{"formula": "TaVO4", "sg": "I41md", "case": "(110) surface, ending in 2 O over TaV, from the bulk band edges", "xc": "r2SCAN+U", "ionisation energy [eV]": 6.4}
{"formula": "RhSbO4", "sg": "I41md", "case": "(100) surface, ending in O over RhSbO2", "xc": "r²SCAN", "tensile surface stress τ averaged over in-plane directions [N/m]": 0.5}